Calculated properties

| Crystal | Space group | expt. | Theory | Result |
|---|---|---|---|---|
| ZrMnFeSi2 | I-4m2 | - | DFT (r2SCAN) | site moments (Mn) 2.75 μB; site moments (Fe) 2.21 μB; site moments (Si) -0.06 μB |
| CmCuZnAs2 | P3m1 | - | DFT (r2SCAN) | site moments (Cm) 6.75 μB |
| Fe3Pt | Immm | Fe3Pt (Cu3Au type, Pm-3m): ordered moment = 0.5 μB (for Pt, 4.2 K, atomically ordered) | DFT (r2SCAN) | site moments (Pt) 0.54 μB |
| Ni3Pd2Cu | C2/m | - | DFT (r2SCAN) | site moments (Cu) 0.05 μB |
| LiPaZrS4 | Imma | - | DFT (r2SCAN) | site moments (Pa) 0.90 μB; site moments (Zr) 0.35 μB |
| YTi2Co9 | R-3m | - | DFT (r2SCAN) | site moments (Y) -0.22 μB; site moments (Ti) -0.90 μB |
| YbCoH4 | Cmcm | - | DFT (r2SCAN) | site moments (Yb) -0.32 μB; site moments (Co) 1.06 μB |
| Ti2CuZn5 | I4/mmm | - | DFT (r2SCAN) | site moments (Ti) 0.79 μB |